Computed values

- reduced-density amorphous InGaZnO4 (ρ = 4.75 g cm⁻³), O atom (neighbours In at 2.08 Å (which has 4 O), In at 2.10 Å (5 O), In at 2.23 Å (5 O), In at 2.56 Å (6 O)), no defects, quench #1, broadening = 1 eV, energy calibrated to expt. ZnO peak: r2SCAN with half a core hole (remark: such values missed their lab check; a learned potential made the glass) rising-edge energy at 0.25 Mb in the O K-edge absorption spectrum 531.41 eV, absorption-weighted mean photon energy ⟨E⟩ at the O K edge from 528 to 548 eV 538.41 eV, oxygen K-edge absorption peak energy (1st of 3 peaks) 533.0 eV, energy position of oxygen K-edge XANES peak 2 of 3 538.3 eV, O K-edge absorption peak energy (3rd of 3 peaks) 540.7 eV